Computed values

At the PBEsol on HSE06 geometries level, a defect pair of a scandium-for-gallium substitution and an arsenic-for-nitrogen substitution in wurtzite GaN (P6_3mc, No. 186) (charge +2, spin 1, about Cs symmetry, nucleus: Sc with 4 N at 2.04 to 2.26 Å, 1 As at 2.52 Å and 3 Ga at 2.73 Å, part of the defect, 2.52 Å from the atom with the most spin) (remark: not checked against measurements) shows a CQ(⁴⁵Sc) of -16.3 MHz.

According to r2SCAN on HSE06 geometries, a defect pair of a scandium-for-magnesium substitution and a boron-for-magnesium substitution in MgO (Fm-3m, No. 225) (charge +1, spin 1/2, about Cs symmetry, nucleus: Sc with 6 O at 2.04 to 2.19 Å, part of the defect, 3.45 Å from the atom with the most spin) (remark: not checked against measurements; the sign means little, as η is near 1) has a CQ(⁴⁵Sc) of 11.2 MHz.

At the HSE06 hybrid DFT level, a defect pair of a scandium-for-silicon substitution and a fluorine-for-carbon substitution in 4H-SiC (4H polytype, charge +1, spin 1/2, on the hexagonal site of C and the quasi-cubic site of Si, about Cs symmetry, nucleus: Sc with 4 C at 2.08 to 2.94 Å and 1 F at 2.12 Å, part of the defect, 3.0 Å from the atom with the most spin) (remark: not checked against measurements) shows a CQ(⁴⁵Sc) of -15.8 MHz and an asymmetry parameter η of 0.33.